DFT results

At the optB86b-vdW level, ordered Ga0.75Al0.25P0.25As0.75 (Pmm2, #25) shows a calculated energy band gap of 0.82 eV.